Simulation summary

With PET-OMAD-S (machine-learned potential), we obtain for Sc2AlN3 (No. 164) a volume of 10.2 Å³ per atom.
With r2SCAN-L, we obtain for Rh2CuIn3 (No. 65) a volume of 16.9 Å³ per atom.
Calculations on Pb2Cd2S3Te (No. 6) (under uniaxial strain of +1.5% in the [010] direction) with HISS yield a volume of 30.2 Å³ per atom.
Calculations on MoZnAl2 (No. 119) with PET-OMat-S (machine-learned potential) yield a volume of 14.8 Å³ per atom.